2H-tungsten diselenide, point defect Sb_{W}, growth conditions chosen to minimise the dopant's formation energy, chemical potentials of -0.71 eV (Sb) and -1.82 eV (W) referenced to the elements by r2SCAN+rVV10 with HSE06 band edges (remark: the defect may not keep this charge in a larger cell; not checked against measurements) => E_form at the VBM (q = -3) 7.18 eV
Rh (rhodium) (No. 225), densely packed step exposing a triangular microfacet (step B) on the (111) facet, no reconstruction, monolayer-high, from the (553) vicinal surface with 10.0 Å wide terraces by LDA on rescaled PBEsol geometries (remark: the same calculation in r2SCAN+rVV10 missed its lab check) => step formation energy E_step per unit cell along the step 557 meV, step energy per unit length 209.6 meV/Å
monoclinic hafnium oxide, F_{O}–N_{O}, ground-state configuration in each charge state by DD-r2SCAN (remark: the pair may not be bound; its two charges lie on unlike sites or axes; not checked against measurements) => transition level (3+/0) above Ev 1.90 eV, pressure coefficient of the (+3/0) transition level relative to the valence band maximum -1 meV/GPa, pressure coefficient of the energy separation from the (+3/0) level up to the CBM 9 meV/GPa
(111) CaF2 surface, reaction CaCl* + F* + SiCl4(g) → CaCl2* + SiFCl3(g) at a top Ca atom (originally bonded to 7 F), 1.52 nm² surface cell by HSE06-D3(BJ)//r2SCAN+rVV10 (remark: not checked against measurements) => ligand-uptake reaction energy -0.68 eV